Simulation summary

According to PBE, ZrSi3O8 [R3m] (on the lattice of GeSi3O8) has an average nearest-neighbor distance of 1.593 angstrom and a mean bond length between the Zr site and its 4 nearest neighbours of 1.860 angstrom.
At the PBEsol level, C54 titanium digermanide (sheared by +3.6% between the [010] and [001] axes) shows an average nearest-neighbor distance of 2.604 angstrom, a minimum first-shell coordination distance d_min of Ti of 2.604 angstrom and a longest Ti bond length in the first coordination shell of 2.887 angstrom.